{"compound": "CoPd3Ni2Si3", "space_group": "#119", "system": "pressurized to 12 GPa", "method": "r²SCAN", "lattice constant a [angstrom]": 3.848, "unit-cell parameter c [angstrom]": 16.26, "theoretical density [g cm⁻³]": 7.997, "nearest-neighbor distance averaged over all atoms [angstrom]": 2.348, "shortest Si–X distance (X in the first shell) [angstrom]": 2.344, "distance from Si to its farthest first-shell neighbor [angstrom]": 2.359}